Task: estimate the GGA-PBEsol result for a Cu-on-Co substitution in L21 MnCo$_2$Al (12.5% Cu doping).
Answer: electronic density of states near the Fermi level (within about 0.4 eV) 0.585 states/eV per atom, spin polarisation near the Fermi level 50.44 %, net spin magnetization integrated over the cell 16.69 μB and largest single-site spin moment (m$_{max}$) 2.711 μB

Q: What does BEEF-vdW give for Pb substituting for In (site 3 of 5) in Ca3In12Sn (P4/mmm) (1 in 24)?
A: The electronic density of states near the Fermi level (within about 0.4 eV) is 0.499 states/eV per atom.